We ran r²SCAN on hexagonal ZnO (P63mc) (wurtzite phase, tensile loading in the [2-1-10] direction under 8 GPa constant confining pressure, remaining stresses relaxed, stress and strain measured from the hydrostatically compressed state) (remark: not checked against measurements) and found that its tensile σ_ideal (first true-stress peak) is 10.0 GPa and its engineering tensile strain at peak stress is 13.8 %.
We ran r²SCAN on a Ga atom (bonded to 4 O; to 5 O without the defect; 3.95 Å from the defect) at an O vacancy holding one H (charge +1; as H on metal; the missing O was bonded to 1 In and 2 Ga; nearest metals Ga at 1.7 Å, Ga at 1.8 Å, In at 2.6 Å, Ga at 3.3 Å and In at 3.7 Å) in a-In-Ga-O (cation ratio In:Ga = 1:5) (remark: not checked against measurements; a learned potential made the glass; without the cell's charged background, about 0.2 eV higher per unit of positive charge; with the core hole its sign may differ) and found that its ΔE_B(Ga 1s, initial state) with respect to the pristine-film Ga average is 0.44 eV and its initial-state Ga 1s core-level binding energy shift relative to the same atom in the defect-free structure is 0.46 eV.